compound & space group & functional & ΔHf [eV/atom] \\
\hline
La-Ni-Sn compound LaNiSn3 & Cmmm, #65 & DFT (r2SCAN) & -0.6 \\